Calculations on Sr2CaCu6(BO3)6 (C2) with r2SCAN+U yield a Ca-site V_zz of 0.69 ×10²¹ V/m², an asymmetry parameter of the electric field gradient at Ca of 0.36, a magnitude of the Ca quadrupole coupling constant of 0.679 MHz and a highest nuclear quadrupole resonance frequency of calcium of 0.144 MHz.